First-principles data

transition-state theory on RPBE with r²SCAN+rVV10's prefactor predicts that one adsorbed aluminum atom at a step with a triangular microfacet (B type) on the (111) surface of silver (remark: the same calculation in r2SCAN+rVV10 missed its lab check on barriers; the adatom is metastable, as it's lower once it enters or rearranges the surface) has a Γ_edge per path for hops along the step foot at 25 °C of 6.2e+08 s⁻¹, a Γ_edge per path for hops along the step foot at 100 °C of 3.5e+09 s⁻¹, a Γ_edge per path for hops along the step foot at 250 °C of 2.5e+10 s⁻¹ and a Γ_edge per path for hops along the step foot at 400 °C of 7.4e+10 s⁻¹.